DFT results

Compound, Case, Functional, Remark, Result
zirconium trialuminide (001) (I4/mmm) on Na3AgO2(001) (Ibam), -, r²SCAN+rVV10, this method failed a lab check: work of separation, work of separation 1.73 J/m²
Be_Ge at the GaAs/Ge(001) heterointerface, 1.55×10¹⁴ cm⁻², HSE06 hybrid DFT, -, "energy relative to the main interface site (in place of Ge, in the interior of Ge) 0.60 eV; energy relative to the main interface site (in place of Ge, in the first atomic layer of Ge) 0.00 eV"
MoNi3–aluminum nitride (10-10) interface, -, r²SCAN with HSE06 band edges, this method failed its lab check, electron barrier 2.87 eV; hole barrier 2.74 eV
MnIr(101) (P4/mmm) on beryllium oxide (10-10) (P6_3mc), -, r²SCAN+rVV10, this method failed a lab check: work of separation, work of separation 1.98 J/m²
W0.75Mo0.25S2/MoSeTe van der Waals heterostructure, -, r²SCAN+rVV10, -, binding energy 17.64 meV/Å²; spacing 3.673 Å; interface dipole 0.085 eV
LaPt2 on CdTe(001), -, r2SCAN meta-GGA, -, interface energy -0.04 J/m²
C2/m HgCdO2(11-1) on P42/mnm MgF2(100), -, r²SCAN+rVV10 with HSE06 band edges, -, valence offset (film less substrate) 4.27 eV; conduction offset (film less substrate) -3.51 eV
Te in place of Si at the interface of C49-TiSi2(131) on Si(111), 1.3×10¹⁴ per cm², HSE06 hybrid DFT, an idealized interface; the same calculation in r2SCAN failed its lab check, shift of the electron barrier (doped less clean) -0.47 eV
Mn3Ga(001) (I4/mmm) on potassium nickel trifluoride (100) (Pm-3m), -, r²SCAN+rVV10, -, shortest distance across 2.14 Å; interface dipole 0.19 eV
a-MgZrO3 on top of gallium nitride, -, dielectric-dependent PBE0, a learned potential made the glass, theoretical insulator gap 5.963 eV
"scandium monosilicide–silicon(111) interface, with Au segregation", -, r2SCAN meta-GGA, -, interface energy 0.77 J/m²
magnesium bismuthate (110) (P4_2/mnm)/barium magnesium niobate (11-20) (P-3m1), -, r²SCAN+rVV10 with HSE06 band edges, -, valence offset (film less substrate) -0.22 eV; conduction offset (film less substrate) -3.41 eV
HgCdTe2(112) (P-4m2) [zincblende (110)]/germanium monosulfide (001) (Pnma), -, r²SCAN+rVV10 with HSE06 band edges, -, valence offset (film less substrate) -0.09 eV; conduction offset (film less substrate) -1.34 eV
niobium diselenide (0001) (P6_3/mmc) on CuBSe2(110) (I-42d), -, r²SCAN+rVV10, this method failed a lab check: work of separation, work of separation 0.27 J/m²
Ti4O5(101) (I4/m) on cadmium sulfide (110) (F-43m), -, r²SCAN+rVV10, -, shortest distance across 2.38 Å; interface dipole -1.07 eV
hafnium monosilicide–InAlAs2(110) interface, -, r²SCAN with HSE06 band edges, this method failed a lab check: a barrier's change between two contacts on one III–V crystal; this method failed a lab check: a barrier's change between two nitrides or other such compounds on Si or Ge, electron barrier 0.42 eV; hole barrier 0.94 eV